DFT results

crystal; space group; case; method; theoretical smallest direct gap [eV]; ΔE vs. the undeformed cell [meV atom⁻¹]; direction-averaged in-plane stress σip (positive for tension) [GPa]
Cd3Hg2SeTe4; R3m; -1.6% biaxial strain in the (10-10) plane; hybrid DFT (HSE06); 0.611; 3.590; -1.059